Crystal  Case  Method  Remark  Result
α-cristobalite SiO₂(101) surface with 4.9 single silanol groups/nm²  reaction O-Ti(OMe)3* + H2O → O-Ti(OH)(OMe)2* + MeOH (co-reactant's ligand exchange; following O-H* + Ti(OMe)4 → O-Ti(OMe)3* + MeOH; the grafted Ti is bonded to one O and one OH of the surface), simulation cell of area 1.63 nm²  r²SCAN+rVV10  charges from the smooth valence density  net charge on the reacting Ti atom from Bader analysis of the transition state 2.29 e
clean anatase TiO₂ (101) surface  reaction NH3 → NH2* + H* (dissociative adsorption), simulation cell of area 1.16 nm²  r²SCAN+rVV10  charges from the smooth valence density  net charge on the reacting Ti atom from Bader analysis of the transition state 2.31 e; net charge on the reacting O atom from Bader analysis of the transition state -1.27 e; net charge on the reacting N atom from Bader analysis of the transition state -1.36 e; net charge on the reacting H atom from Bader analysis of the transition state 0.66 e
unpassivated TiN(100) surface  reaction TaCl5 → TaCl4* + Cl* (dissociative adsorption), surface supercell of 1.16 nm²  r²SCAN+rVV10  -  qB(reacting Ti, TS) 1.85 e; qB(reacting Ta, TS) 1.94 e; qB(reacting Cl, TS) -0.69 e